{"compound": "orthorhombic LaOS (111) on a cubic GaAs (110) substrate", "method": "r²SCAN+rVV10", "interfacial work of separation [J m-2]": 0.448, "shortest distance across the interface [Å]": 2.36, "interface dipole Δ [eV]": -1.06}
{"compound": "TiN (001) on a Sc2O3 (110) (bixbyite type) substrate", "method": "r²SCAN+rVV10", "interlayer distance at the interface [Å]": 1.97}
{"compound": "hexagonal NbN (10-10) on a palmierite-type Ba3V2O8 (0001) substrate, fit 2", "method": "r²SCAN+rVV10", "shortest distance across the interface [Å]": 3.14, "interface dipole Δ [eV]": 0.970}
{"compound": "cubic TaC (100) on a rhombohedral MgPdF6 (21-3-2) substrate", "method": "r²SCAN+rVV10", "remark": "this method failed a lab check: work of separation", "interfacial work of separation [J m-2]": 3.11}
{"compound": "tetragonal AlGaAs2 (100) [zincblende (110)] on a tetragonal CuGaS2 (101) substrate", "method": "r²SCAN+rVV10", "interfacial work of separation [J m-2]": 0.981, "shortest distance across the interface [Å]": 2.31, "interface dipole Δ [eV]": -0.282}
{"compound": "trigonal BaMg2Bi2 (0001) on a hexagonal WS2 (0001) substrate", "method": "r²SCAN+rVV10", "interfacial work of separation [J m-2]": 0.394, "shortest distance across the interface [Å]": 2.80, "interface dipole Δ [eV]": -0.206}
{"compound": "monolayer CaFI stacked on monolayer ZrS2", "method": "HSE06 with r²SCAN's spin-orbit shift", "calculated band gap E_g of ZrS2 [eV]": 1.98, "calculated band gap E_g of CaFI [eV]": 5.25}
{"compound": "monolayer ZrS2 stacked on monolayer MoSe2", "method": "HSE06 with r²SCAN's spin-orbit shift", "calculated band gap E_g of MoSe2 [eV]": 1.79, "calculated band gap E_g of ZrS2 [eV]": 1.98}
{"compound": "orthorhombic ScSi (010) on an α-CaF2 (110) substrate", "method": "r²SCAN+rVV10", "remark": "this method failed a lab check: work of separation", "interfacial work of separation [J m-2]": 1.28}
{"compound": "film of a-Al0.8Zn0.2O1.4 on GaN", "method": "dielectric-dependent PBE0", "remark": "a learned potential made the glass", "calculated dielectric film band gap (E_g) [eV]": 6.45}
{"compound": "cubic NbC (100) on a B1 MgO (100) substrate", "method": "r²SCAN+rVV10", "shortest distance across the interface [Å]": 2.83, "interface dipole Δ [eV]": 0.682}
{"compound": "Pbca HfO2(011) on Pnna BiNbO4(010)", "method": "r²SCAN+rVV10", "interfacial work of separation [J m-2]": 1.42, "shortest distance across the interface [Å]": 2.05, "interface dipole Δ [eV]": 1.16}
{"compound": "orthorhombic WTe2 (001) deposited on ferroelectric orthorhombic HfO2 (110)", "method": "r²SCAN+rVV10 with HSE06 band edges", "remark": "this method failed a lab check: a barrier's change between two metals on one substrate", "Φ_Bn [eV]": 3.52, "Φ_Bp [eV]": 2.52}
{"compound": "CaIn2P2", "space_group": "P63/mmc", "method": "HSE06 with spin-orbit coupling where it matters, at 300 K", "n-type DOS effective mass m_d* at the HSE06 level [m0]": 0.59}
{"compound": "Cu3Au-type NbIr3 (110) on an α-CaF2 (110) substrate", "method": "r²SCAN+rVV10", "shortest distance across the interface [Å]": 2.11, "interface dipole Δ [eV]": 1.64}
{"compound": "Ti3Ru on amorphous Al2O3", "method": "DFT (r2SCAN)", "remark": "a learned potential made the glass; this method failed a lab check: effective work function on HfO₂", "EWF [eV]": 3.67}
{"compound": "Mg2O3Zn", "space_group": "P-3m1, no. 164", "method": "DFT (r2SCAN)", "mass density [g/cm^3]": 4.75, "signed distance to the hull of all other phases (positive above) [meV/atom]": 34, "cohesion energy [eV atom⁻¹]": 4.73}
{"compound": "cubic TiN (100) on a rhombohedral Ca2PI (10-14) substrate", "method": "r²SCAN+rVV10", "shortest distance across the interface [Å]": 2.59, "interface dipole Δ [eV]": -0.0597}
{"compound": "ordered ZnSe0.75S0.25", "space_group": "R3m, no. 160", "method": "HSE06 with spin-orbit coupling where it matters, averaged at 300 K, over all directions", "average effective mass of holes with the HSE06 hybrid functional [m0]": 0.59}
{"compound": "orthorhombic AlGaN2 (110) [wurtzite (10-10)] on a wurtzite-kesterite Ag2ZnSiS4 (010) substrate", "method": "r²SCAN+rVV10", "interfacial work of separation [J m-2]": 0.819, "shortest distance across the interface [Å]": 2.01, "interface dipole Δ [eV]": -0.535}
{"compound": "rhombohedral Ti8C5 (01-12) on a cubic InP (110) substrate", "method": "r²SCAN+rVV10", "remark": "this method failed a lab check: work of separation", "interfacial work of separation [J m-2]": 2.37}
{"compound": "hexagonal Zr (0001) on a trigonal SnS2 (0001) substrate", "method": "r²SCAN+rVV10", "shortest distance across the interface [Å]": 2.34, "interface dipole Δ [eV]": -1.59}
{"compound": "P63/mmc Ti2AlN(0001) on I-42d ZnSiAs2(110)", "method": "r²SCAN+rVV10", "shortest distance across the interface [Å]": 2.48, "interface dipole Δ [eV]": 0.449}
{"compound": "In (001)–1L-HfS2 interface", "method": "r²SCAN+rVV10", "work per unit area to rigidly separate the interface [J m-2]": 0.474, "equilibrium interlayer distance d_eq [Å]": 3.00, "contact work function [eV]": 4.06, "vacuum level shift on adding the 2D layer [eV]": 1.03}